Crystal, Space group, Method, Computed band gap [eV]
MAX-phase SnHf₂N, -, DFT-LDA, 0.0
tetragonal Al₇Cu₂Ir, No. 128, r2SCAN meta-GGA, 0.0
BiGa2Te4, P4/nnc, r2SCAN+rVV10, 1.2
cristobalite-type BPO₄, -, r2SCAN0, 10.8